Simulation summary

Formula; Symmetry; System; Method; Difference between the largest and the smallest expansion along the cell's axes, from 300 K to 800 K, in dynamics under a potential corrected by DFT [10⁻⁶/K]
AlVO4; I-4; temperature: 800; PET-MAD corrected by r2SCAN; 0.7